We ran LDA on the (101) surface of CaCo2As2 in I4/mmm (3.7 Å film) (remark: doubtful: it includes the strain energy of another functional's geometry) and found that its specific surface energy is 1.3 J/m2.
We ran PET-OMat-S (machine-learned potential) on a H_i^0 center in AuPtTi2 in P4/mmm, tetragonal (32-atom cell, chemical potentials of the pure elements) and found that its defect formation enthalpy ΔHf is -0.1 eV.
When NbAs (niobium arsenide) in I41md, tetragonal is calculated with PET-OMat-S (machine-learned potential), the E_f is -0.7 eV per atom.
When a P_N^0 center in Ga2NP in P3m1, trigonal (36-atom simulation cell, -4.5% equibiaxial strain parallel to (0001)) is calculated with PBE (remark: doubtful: the average over energy may be far from the value at the Fermi level itself, and can even change the other way), the density of electronic states g(E) within roughly 0.4 eV on either side of the Fermi level is 0.094 states/eV per atom.
When an Ag_Pb center in Ti2PbSrO6 in I4mm, tetragonal (substitution level 1/4) is calculated with PBE (remark: doubtful), the net spin magnetisation per cell is 0.416 μB and the largest single-site spin moment (m_max) is 0.061 μB.
We ran PBE on ZrHfS2O2 in Cmmm, orthorhombic and found that its E_f is -2.3 eV per atom.
We ran HSE06@PBE on an isolated sheet of In2Al4Te3Se3 (remark: doubtful) and found that its E_vac − E_CBM is 3.4 eV.
When Pb4Te3S in Pm-3m is calculated with LDA, the volume per atom is 30 Å³ per atom.